Computed values

- h-BN (P63/mmc), nearest-neighbor Be_B–Be_B pair, at the measured lattice, charge -1, spin 1/2, about C2 symmetry, nucleus: B with 3 N at 1.42 to 1.45 Å, 3.13 Å from the atom with the most spin: r2SCAN on HSE06 geometries quadrupole coupling eQVzz/h of ¹¹B 3.89 MHz, net spin on the atom (in its Voronoi cell) 0.004 electrons
- wurtzite AlN (P63mc), nearest-neighbor N_i–B_Al pair, charge +1, spin 1, about Cs symmetry, nucleus: B with 4 N at 1.61 to 1.63 Å, part of the defect, 1.62 Å from the atom with the most spin: r2SCAN on HSE06 geometries (remark: the ground state is unsure) quadrupole coupling eQVzz/h of ¹¹B 1.15 MHz, net spin on the atom (in its Voronoi cell) 0.051 electrons
- 3C-SiC (F-43m), nearest-neighbor V_C–B_C pair, 3C polytype, charge 0, spin 1/2, about Cs symmetry, nucleus: B with 4 Si at 1.92 to 1.97 Å, part of the defect, 4.62 Å from the atom with the most spin: HSE06 quadrupole coupling eQVzz/h of ¹¹B 0.81 MHz, field-gradient asymmetry η 0.30, net spin on the atom (in its Voronoi cell) 0.001 electrons, net p spin on the atom (in its PAW sphere) 0.001 electrons
- wurtzite GaN (P63mc), B on Ga's site next to Mn on Ga's site, charge -1, spin 5/2, about C1 symmetry, nucleus: B with 4 N at 1.58 to 1.70 Å, part of the defect, 3.13 Å from the atom with the most spin: r2SCAN on HSE06 geometries quadrupole coupling eQVzz/h of ¹¹B -0.70 MHz, net spin on the atom (in its Voronoi cell) 0.011 electrons
- low quartz (SiO2), nearest-neighbor Na_i–B_Si pair, charge -1, spin 1/2, about C1 symmetry, nucleus: B with 4 O at 1.44 to 1.51 Å, part of the defect, 5.3 Å from the atom with the most spin: r2SCAN on HSE06 geometries (remark: this charge is never the stable one) quadrupole coupling eQVzz/h of ¹¹B -0.73 MHz, net spin on the atom (in its Voronoi cell) 0.000 electrons